Computed values

Crystal, Space group, System, Method, Remark, Result
4H-germanium, -, "Pd_Ge defect (site 2 of 2), substitution level 1/32", HSE06 hybrid DFT, -, calculated occupied-unoccupied gap 0.000 eV
CoGaGe, P4/nmm, -, SevenNet-l3i5 (machine-learned potential), -, cell volume per atom 14.6 Å³ per atom
Ge₆SSeTe₄, Pm, "Vac_Ge⁰ defect (next to 2 S, 2 Se and 2 Te), 24-site supercell", HSE06 hybrid DFT, -, calculated largest energy gap near the Fermi level 0.583 eV; calculated occupied-unoccupied gap 0.000 eV
CdZn₅S₆, Cm, "Zn_Cd⁰ defect, vs. pure elements, 48 atoms/cell", r2SCAN+SOC, doubtful: it includes the strain energy of another functional's geometry, defect formation energy -0.36 eV
GeP (germanium monophosphide), R-3m, "nanosheet, N = 2 layers", DFT-LDA, -, EA 4.71 eV
Co₂GaAl, Fm-3m, -, MACE-MPA-0 (machine-learned potential), -, cell volume per atom 11.8 Å³ per atom
Nb4Mo, I4/m, "(110) surface, 10.3 Å film", DFT (PBEsol), -, calculated band-gap energy 0.00 eV
MgPd2As, Cmcm, "(001) surface, 10.8 Å film", r2SCAN meta-GGA, -, surface energy 1.36 J/m^2